Computed values

Task: estimate the r2SCAN result for AsMnPd in #189.
Answer: lead of the lowest order, collinear or not, over parallel spins 0.0 meV per magnetic atom